First-principles data

double perovskite CaSr<sub>2</sub>TeO<sub>6</sub> / r²SCAN / B<sub>0</sub>: 121 GPa
Ni4Ge3Si in P21/m / r²SCAN / B<sub>0</sub>: 156 GPa
ordered Rb<sub>0.5</sub>Na<sub>0.5</sub>Hg<sub>2</sub> in No. 191 / r2SCAN+rVV10 / B<sub>0</sub>: 21 GPa
Ca7GaIr16O48 in Cm / r²SCAN / B<sub>0</sub>: 102 GPa